orthorhombic CsRb₂MgBr₅ (Immm) ((100) in-plane biaxial strain of -0.75%) was studied in mBEEF, where its calculated energy band gap equals 4.68 eV.